Simulation summary

[DFT-PBEsol] FeNiB [Ima2], (010) surface, 5.0 Å film: surface energy = 3.24 J/m²
[PET-OMat-S (machine-learned potential)] orthorhombic ordered NbAs0.5P0.5 [Imm2], (010) surface plane, 5.1 Å slab: surface energy = 2.36 J/m²
[DFT-PBE] rhombohedral ordered AlSb0.5P0.5 [R3m], (11-20) surface plane, 6.2 Å slab (remark: doubtful: it includes the strain energy of another functional's geometry): surface energy = 0.64 J/m²
[MEAM (force field)] L1₁-ordered PtCu, (11-20) surface plane, 4.1 Å slab: surface energy = 1.86 J/m²
[SevenNet-l3i5 (machine-learned potential)] orthorhombic ordered Zr0.5Ti0.5Si [Pmc21], (010) surface plane, 15.4 Å slab: surface energy = 2.04 J/m²
[DFT-r2SCAN] monoclinic WAs2 [C2/m], (100) surface plane, 16.0 Å slab (remark: doubtful: it includes the strain energy of another functional's geometry): surface energy = 1.22 J/m²
[DFT-PBEsol] Li [Fm-3m], (110) surface, 6.1 Å film: surface energy = 0.56 J/m²
[PET-OMAD-S (machine-learned potential)] wurtzite AlN [P63mc], (10-10) surface, 8.1 Å film: surface energy = 2.23 J/m²